Calculated properties

DFT (PBEsol) run on Nb2O5 [#25], -0.5% isotropic strain within the (010) plane finished: hole mass (harmonic mean over directions) = 1.896 m_e, energy relative to the unstrained cell = 1.064 meV/atom, mean in-plane stress, positive in tension = -2.416 GPa